Computed values

* single Al adatom on the Al_0.75In_0.25 surface alloy on Al(111) (alloyed in the top layer only): transition-state theory on RPBE with r²SCAN+rVV10's prefactor (remark: not checked against measurements; the added element's arrangement is assumed; the prefactor is assumed, and may be tenfold off) surface exchange rate per path for the adatom at 25 °C 2800 s⁻¹, surface exchange rate per path for the adatom at 100 °C 170000 s⁻¹, surface exchange rate per path for the adatom at 250 °C 1.9e+07 s⁻¹, surface exchange rate per path for the adatom at 400 °C 2.6e+08 s⁻¹
* single Ir adatom on the Ir_0.75Ge_0.25 surface alloy on Ir(111) (alloyed in the top layer only): transition-state theory on RPBE with r²SCAN+rVV10's prefactor (remark: not checked against measurements; the adatom is metastable, as it's lower once it enters or rearranges the surface; the adatom is partly embedded, or the surface buckles under it; the added element's arrangement is assumed; the prefactor is assumed, and may be tenfold off) surface exchange rate per path for the adatom at 25 °C 3e+09 s⁻¹, surface exchange rate per path for the adatom at 100 °C 1.3e+10 s⁻¹, surface exchange rate per path for the adatom at 250 °C 6.6e+10 s⁻¹, surface exchange rate per path for the adatom at 400 °C 1.7e+11 s⁻¹
* single Cu adatom on the Mo(110) surface alloy with 25 at.% Ag in the outermost layer: transition-state theory on RPBE with r²SCAN+rVV10's prefactor (remark: not checked against measurements; the added element's arrangement is assumed; the prefactor is assumed, and may be tenfold off) surface exchange rate per path for the adatom at 25 °C 57000 s⁻¹, surface exchange rate per path for the adatom at 100 °C 1.9e+06 s⁻¹, surface exchange rate per path for the adatom at 250 °C 1e+08 s⁻¹, surface exchange rate per path for the adatom at 400 °C 9.4e+08 s⁻¹
* single molybdenum atom on the (0001) face of zirconium: transition-state theory on PBEsol (remark: the same calculation in r2SCAN+rVV10 missed its lab check on barriers; functionals disagree on its spin; the prefactor is assumed, and may be tenfold off) surface exchange rate per path for the adatom at 25 °C 8.2e+06 s⁻¹, surface exchange rate per path for the adatom at 100 °C 1e+08 s⁻¹, surface exchange rate per path for the adatom at 250 °C 1.8e+09 s⁻¹, surface exchange rate per path for the adatom at 400 °C 8.6e+09 s⁻¹
* isolated Cu adatom on 1 ML pseudomorphic Pd/Cu(100): transition-state theory on PBEsol with r²SCAN+rVV10's prefactor (remark: not checked against measurements; the adatom is partly embedded, or the surface buckles under it; probably depends on the cell's size; the added element's arrangement is assumed; the prefactor is assumed, and may be tenfold off) surface exchange rate per path for the adatom at 25 °C 7.4e-08 s⁻¹, surface exchange rate per path for the adatom at 100 °C 0.00067 s⁻¹, surface exchange rate per path for the adatom at 250 °C 22 s⁻¹, surface exchange rate per path for the adatom at 400 °C 7000 s⁻¹
* single iridium atom on the (211) face of tungsten: transition-state theory on r²SCAN+rVV10 with PBEsol's prefactor (remark: this method missed its lab check on barriers; the program warned about an electronic state; the slab's magnetism may be an artefact; the prefactor is assumed, and may be tenfold off) surface exchange rate per path for the adatom at 25 °C 6.8e-20 s⁻¹, surface exchange rate per path for the adatom at 100 °C 1.4e-13 s⁻¹, surface exchange rate per path for the adatom at 250 °C 2.1e-06 s⁻¹, surface exchange rate per path for the adatom at 400 °C 0.020 s⁻¹
* single molybdenum atom on the (0001) face of titanium: transition-state theory on RPBE with PBEsol's prefactor (remark: the same calculation in r2SCAN+rVV10 missed its lab check on barriers; functionals disagree on its spin; the prefactor is assumed, and may be tenfold off) surface exchange rate per path for the adatom at 25 °C 6.2e-05 s⁻¹, surface exchange rate per path for the adatom at 100 °C 0.13 s⁻¹, surface exchange rate per path for the adatom at 250 °C 740 s⁻¹, surface exchange rate per path for the adatom at 400 °C 91000 s⁻¹
* Rh adatom on Rh(100): transition-state theory on RPBE with r²SCAN+rVV10's prefactor (remark: the same calculation in r2SCAN+rVV10 missed its lab check on barriers; the prefactor is assumed, and may be tenfold off) surface exchange rate per path for the adatom at 25 °C 1.3e-06 s⁻¹, surface exchange rate per path for the adatom at 100 °C 0.0061 s⁻¹, surface exchange rate per path for the adatom at 250 °C 96 s⁻¹, surface exchange rate per path for the adatom at 400 °C 20000 s⁻¹
* single ruthenium atom on the (10-10) face of cobalt: transition-state theory on RPBE (remark: the same calculation in r2SCAN+rVV10 missed its lab check on barriers; the prefactor is assumed, and may be tenfold off) surface exchange rate per path for the adatom at 25 °C 0.00013 s⁻¹, surface exchange rate per path for the adatom at 100 °C 0.24 s⁻¹, surface exchange rate per path for the adatom at 250 °C 1300 s⁻¹, surface exchange rate per path for the adatom at 400 °C 160000 s⁻¹
* single Co adatom on the Ta(110) surface alloy with 25 at.% Sn in the outermost layer: transition-state theory on RPBE with r²SCAN+rVV10's prefactor (remark: not checked against measurements; functionals disagree on its spin; the added element's arrangement is assumed; the prefactor is assumed, and may be tenfold off) surface exchange rate per path for the adatom at 25 °C 260 s⁻¹, surface exchange rate per path for the adatom at 100 °C 27000 s⁻¹, surface exchange rate per path for the adatom at 250 °C 5.4e+06 s⁻¹, surface exchange rate per path for the adatom at 400 °C 1e+08 s⁻¹
* a single Ru adatom on Au(100): transition-state theory on PBEsol with r²SCAN+rVV10's prefactor (remark: the same calculation in r2SCAN+rVV10 missed its lab check on barriers; the adatom is metastable, as it's lower once it enters or rearranges the surface; the prefactor is assumed, and may be tenfold off) surface exchange rate per path for the adatom at 25 °C 1.1e+08 s⁻¹, surface exchange rate per path for the adatom at 100 °C 9.4e+08 s⁻¹, surface exchange rate per path for the adatom at 250 °C 1.1e+10 s⁻¹, surface exchange rate per path for the adatom at 400 °C 4.2e+10 s⁻¹
* single Cu adatom on one layer of pseudomorphic Ni on Ru(0001): transition-state theory on PBEsol (remark: not checked against measurements; the added element's arrangement is assumed; the prefactor is assumed, and may be tenfold off) surface exchange rate per path for the adatom at 25 °C 61 s⁻¹, surface exchange rate per path for the adatom at 100 °C 8000 s⁻¹, surface exchange rate per path for the adatom at 250 °C 2.1e+06 s⁻¹, surface exchange rate per path for the adatom at 400 °C 4.5e+07 s⁻¹
* a single Ag adatom on Ag(100): transition-state theory on r²SCAN+rVV10 (remark: this method missed its lab check on barriers; the prefactor is assumed, and may be tenfold off) surface exchange rate per path for the adatom at 25 °C 3.4 s⁻¹, surface exchange rate per path for the adatom at 100 °C 840 s⁻¹, surface exchange rate per path for the adatom at 250 °C 440000 s⁻¹, surface exchange rate per path for the adatom at 400 °C 1.4e+07 s⁻¹